First-principles data

[DD-r2SCANH] rhombohedral Fr3Cu3As2 (space group R-3m, rhombohedral), Sn replacing As, sublattice concentration 1/8 (remark: doubtful): calculated largest energy gap near the Fermi level = 1.015 eV